Computed values

The complex formed by hafnium at the aluminum position and carbon at the aluminum position in α-aluminum oxide (charge +2, C3 symmetry, local vibrational mode: the highest of 2, 2-fold degenerate) was studied in r2SCAN (remark: its lab check passed, but had no case like this), where its harmonic vibrational frequency shift on substituting ¹³C for the defect's ¹²C equals -41.0 1/cm.
Within r2SCAN + one-dimensional multiphonon theory with HSE06 coupling, nickel at the indium position in c-indium(III) oxide (6-fold O-coordinated In site, mean distance 2.18 Å, total magnetic moment 0 μB for q = +1 and 1 μB for q = 0) (remark: the host also self-traps holes; other routes probably dominate; such values missed their lab check badly, and real capture can be far faster) is found to have a direct nonradiative multiphonon hole capture cross section at T = 300 K, initial charge state 0 of 2.7e-16 cm².
Within rev-vdW-DF2, the solid phase of Mo2Cl10 (molecular solid, space group: Pnma, formula units per primitive cell: 4) (remark: the crystal's electronic state is unsure) is found to have a mean Mo-Cl bond length of 2.353 angstrom, a min. intermol. Cl-Cl dist. of 3.51 angstrom and a nearest Mo–Cl distance between neighboring molecules of 4.26 angstrom.
A Ge atom (bonded to 4 O at 1.72 to 1.74 Å; 5.6 Å into the amorphous GeO2 from the interface) in a stack of GeO2-covered Ge(110) was studied in HSE06 ΔSCF (remark: atoms' shifts narrowly missed their lab check; one small model of the interface; includes this model's interface dipole), where its ΔBE(Ge 2p) vs. the mean in the Ge interior equals 2.12 eV.
monoclinic (P21/c) Hf0.5Zr0.5O2 with uncompensated vacancies on 1.56% of the O sites (clamped to the polar phase's (001) plane at 0% biaxial strain, in its own lowest orientation, one quasi-random Hf16Zr16O63 cell) was studied in LDA (remark: not checked against measurements), where its shortest cell edge in the pseudocubic setting equals 4.997 angstrom, its pseudocubic lattice parameter bpc, with apc ≤ bpc ≤ cpc equals 5.197 angstrom and its longest edge of the pseudocubic cell equals 5.207 angstrom.
gaseous AlH(NMe2)2 (name: bis(dimethylamido)hydridoaluminium) was studied in r2SCAN-D4//ωB97X-D3(BJ) (remark: this method's mean absolute error is over its lab check's limit), where its first vertical ionization energy equals 7.36 eV.
splitting of chemisorbed Al(CH3)ClI into adsorbed Al(CH3)Cl and an iodine adatom on Al-terminated Al3Ta(110) was studied in harmonic transition-state theory on rev-vdW-DF2 (remark: this method missed its lab check on barriers), where its log₁₀ of the forward rate constant kf (s⁻¹) at 200 °C equals 8.9, its log₁₀ of the forward rate constant kf (s⁻¹) at 300 °C equals 9.5, its log₁₀ of the forward rate constant kf (s⁻¹) at 400 °C equals 10.0, its lg(k_rev/s⁻¹) at 300 °C, site-normalised, unit coverages equals 11.5 and its common logarithm of the reaction probability per molecule striking the surface from the gas at 300 °C equals 0.0.
gaseous C6F5 (name: pentafluorophenyl radical) was studied in ωB97X-D3(BJ), where its zero-point vibrational energy (ZPVE) equals 1.309 eV.
The reaction N-SiH(NMe2)2* + H → N-SiH(NMe2)* + HNMe2 (ligand's removal by a hydrogen atom; following N-H* + SiH(NMe2)3 → N-SiH(NMe2)2* + HNMe2; the grafted Si is bonded to one NH of the surface) on β-phase Si3N4(0001) with surface group densities of 6.0 nm⁻² (NH2) and 6.0 nm⁻² (NH) (1.50 nm² surface cell) was studied in HSE06-D3(BJ)//r2SCAN+rVV10 (remark: not checked against measurements; the saddle covers only part of the step), where its Ea from the adsorbed state equals 0.18 eV, its transition state energy with respect to the isolated reactants equals 0.11 eV, its barrier for the back reaction of the adsorbed products equals 0.14 eV and its effective energy barrier including the desorption step (largest climb from any state to any later state) equals 0.18 eV.
the gas-phase reaction GaMe2 → GaMe + Me was studied in PBE0-D3(BJ), where its initial-state Ga-C bond length for the ligand that is lost equals 1.987 angstrom, its total WMBO to the leaving ligand equals 0.91, its relaxed force constant of the breaking bond equals 194 N/m, its QTAIM charge of the leaving ligand in the reactant equals -0.40 e and its vertical bond dissociation energy, electronic energy only equals 191 kJ/mol.
Within RPBE//PBE0-D3(BJ), the gas-phase reaction cymene → cyclo[C(C(CH2)(CH3))CHCHC(CH3)CHCH] + H2 (cymene: p-cymene) (remark: not checked against measurements) is found to have a reaction enthalpy ΔrH at T = 298 K of 93.4 kJ/mol.
(3-aminopropyl)triethoxysilane adsorbed on amorphous SiO2 with 4.1 F per nm² (associative (non-dissociative) adsorption at 0.69 nm⁻²) was studied in RPBE-D3//r2SCAN+rVV10 (remark: not checked against measurements; one small patch, and a learned potential made the glass; the surface is metastable, as it has a lower form), where its E_ads (negative for stable adsorption) equals -1.03 eV.